Q: What does r²SCAN+SOC give for a neutral Si vacancy in alpha-ThSi2-type LaSi2 in I41/amd (30-atom cell, La-rich) (remark: doubtful: it includes the strain energy of another functional's geometry)?
A: The formation energy is -0.8 eV.

Task: estimate the PBE result for Al1 N2 Sc1 in Cm, #8.
Answer: static dielectric constant 13

Task: estimate the PBE result for Cu1 In1 Te2(010) in C2/m, #12 (4.1 Å thick film).
Answer: mean distance to the nearest neighbour 2.517 Å, distance between the film's outermost nuclei 3.640 Å and shortest distance between two atoms 2.418 Å

Q: What does PBE+D3(BJ) give for Bi1 In1 Se3 in R3m, #160?
A: The volume is 27 Å³/atom.

Q: What does PBE give for a neutral germanium-on-magnesium antisite (Ge(Mg)) (site 2 of 2) in Ge1 Mg2 N4 Si1 in Pc, #7 (calculated in a cell of 32 atoms)?
A: The mean outward shift of the defect site's first shell of neighbours is 0.142 Å and the largest shift of a host atom is 0.510 Å.

Task: estimate the MACE-MPA-0 (machine-learned potential) result for Pt3Ni5Ge2Si2 in P3m1.
Answer: bulk modulus 141 GPa

Q: What does LDA give for GaScSb2SeTe5 in Pm (remark: doubtful: it includes the strain energy of another functional's geometry)?
A: The energy of mixing from GaSb3SeTe5 and GaSc3SeTe5 in the Pm structure is 39.09 meV/atom.

Task: estimate the r2SCAN result for face-centered tetragonal In.
Answer: density of states within about 0.2 eV of the Fermi level 0.416 states/eV per atom and mean Fermi velocity 15.95 10⁵ m/s

Q: What does PBE give for a neutral Nb-on-Ti antisite in TiNbAl6 in Cmmm (48-atom cell)?
A: The density of states within about 0.4 eV of the Fermi level is 0.310 states/eV per atom.

Task: estimate the PBE result for a neutral niobium monovacancy (V(Nb)) in Nb1 S1 Se3 W1 in P3m1, #156 (pure-element reservoirs, 24-atom supercell) (remark: doubtful: it includes the strain energy of another functional's geometry).
Answer: formation energy 4.5 eV

Task: estimate the r2SCAN result for Si substituting for As (site 2 of 2) in TiP-type ZrAs in P63/mmc (1 in 16) (remark: doubtful: it includes the strain energy of another functional's geometry).
Answer: substitution energy 1.3 eV

Q: What does MS2 give for CuPt-ordered GaAlAs₂(112̄0) (8.0 Å thick film)?
A: The electron affinity is 4.2 eV.

Task: estimate the PBEsol+D3(BJ) result for Al2 As7 Ga2 In3 in R3m, #160 (remark: doubtful: it includes the strain energy of another functional's geometry).
Answer: formation energy -0.2 eV/atom

Q: What does HSE06 give for a sheet of InTaS2Se2 in Pm (2 layers)?
A: The calculated band gap is 0.6 eV.

Q: What does PBEsol give for a neutral tantalum-on-tin antisite (Ta(Sn)) in Ge1 Sn1 Ta6 in Pm3̄, #200 (calculated in a cell of 32 atoms)?
A: The density of states within about 0.4 eV of the Fermi level is 0.858 states/eV per atom.

Task: estimate the revPBE result for the (11-20) surface of SiC in P63/mmc (7.1 Å film).
Answer: density of states within about 0.4 eV of the Fermi level 0.206 states/eV per atom